DFT results

crystal	space group	system	theory	remark	result
V2ZrHf2Se10	C2/m	two-dimensional (2D) nanosheet, number of layers: 2	HSE06+D3(BJ)	-	largest local spin magnetic moment μ_spin 1.692 μB
Ti2MgO4 spinel	Fd-3m	-	DFT-HSE06	-	mean density of states in a window of roughly ±0.4 eV centred on E_F 0.054 states/eV per atom; electron spin polarization in an energy window around E_F 99.98 %; largest local spin magnetic moment μ_spin 0.797 μB
Ag5LaBa2S6	C2/m	tellurium incorporated on the sulfur sublattice (next to 5 Ag), 1 out of 12	DFT-r2SCAN	-	computed maximum gap around the Fermi energy 1.543 eV; computed energy gap between occupied and unoccupied states 1.543 eV
NbZnF6	R-3	-	DFT-r2SCAN	-	mean atomic volume 13 Å3/atom
HfAu2Zn	Fm-3m	(110) surface, 4.6 Å film	PET-OMat-S (machine-learned potential)	-	γ_surf 1.1 J m⁻²
AuHf	Pmma	-	DFT-PBEsol	-	mean density of states in a window of roughly ±0.4 eV centred on E_F 0.930 states/eV per atom; arithmetic mean of the Voigt and Reuss shear moduli 28.57 GPa; polycrystalline Young's modulus (Hill) 80.63 GPa; Poisson's ratio (Voigt–Reuss–Hill average) 0.411; longitudinal sound velocity v_l (polycrystalline) 3.366 km/s; S-wave velocity of the polycrystalline material 1.308 km/s
nickel(II) aluminate (NiAl2O4)	I41/amd	tungsten incorporated on the nickel sublattice, 1 out of 4	DFT-PBEsol	-	unit-cell edge length a 5.738 Å; c 8.185 Å; ⟨d_NN⟩ (dopant site, 4-fold coordination) 1.942 Å; lattice volume change on a per-atom basis 2.568 %
TiScGe4	-	slab cut parallel to the (010) plane, ca. 9 Å thick, in the ordered crystal's own setting, outermost Sc sites occupied by Lu	DFT-r2SCAN	-	computed band gap E_g 0.0 eV
BiSrBS4	P-1	neutral hydrogen interstitial, vs. pure elements, 28 atoms/cell	DFT-PBEsol	-	ΔE_f 1.0 eV
SnZnSSe	-	Br substituting for Se in a sheet, 25% Br	DFT-r2SCAN	doubtful	electron affinity χ 4.9 eV
TaMnTe2	-	neutral Te vacancy (4-fold site) in a sheet, 32-atom cell, from the pure elements	MACE-MPA-0 (machine-learned potential)	-	ΔE_f 2.3 eV
VCsSSe2	P-1	(010) surface, 19.7 Å thick film	PBEsol+DMFT	-	largest lasting magnetic moment of any d shell in the paramagnetic regime 1.306 μB; highest instantaneous on-site magnetic moment of the d electrons 2.108 μB
Bi2Sn2Cs2I3Br9	P1	-	DFT-PBEsol	-	mean separation ⟨d⟩ between iodine and its 2 closest neighbors 3.122 Å
MgSr2Ba	C2/m	cadmium incorporated on the magnesium sublattice, 1 out of 8	DFT-HSE06	-	mean density of states in a window of roughly ±0.4 eV centred on E_F 0.915 states/eV per atom
Ir3Mo2Si4	Imm2	-	DFT-PBEsol	-	enthalpy of formation -0.4 eV per atom
Pt3Pd4Au	C2/m	-	DFT-r2SCAN	-	unit-cell edge length a 8.829 Å; b lattice parameter 3.932 Å; c 7.904 Å
Zn3Mo	Pm-3m	(111) surface, 6.6 Å thick film	MS1	doubtful: it includes the strain energy of another functional's geometry	γ_surf 2.1 J m⁻²
AlScGe	C2/m	-	DFT-r2SCAN	-	shortest interatomic distance 2.559 Å
VMoSr4O8	Cmmm	neutral strontium-site vacancy (site 1 of 2), 28-atom host supercell	DFT-r2SCAN	-	average outward movement of the atoms coordinating the defect site 0.105 Å; max. displacement of host atoms 0.280 Å
cobalt distannide (CoSn2)	I4/mcm	lead incorporated on the tin sublattice, 1 out of 16	DFT-HSE06	-	mean density of states in a window of roughly ±0.4 eV centred on E_F 0.328 states/eV per atom
Ga4N2PAs	Cm	(010) surface, 5.3 Å thick film	DFT-r2SCAN	-	computed band gap E_g 1.1 eV
Ti7TaSi7Ge	Pm	neutral silicon-site vacancy (site 1 of 7), 32-atom host supercell	optB88-vdW	-	mean density of states in a window of roughly ±0.4 eV centred on E_F 0.646 states/eV per atom
AlTa2O6	P42/mnm	(001) surface, 13.4 Å thick film	r²SCAN+SOC	doubtful: it includes the strain energy of another functional's geometry	γ_surf 2.0 J m⁻²
TiZrHfN3	P-6m2	-	DFT-HSE06	-	mean density of states in a window of roughly ±0.4 eV centred on E_F 0.218 states/eV per atom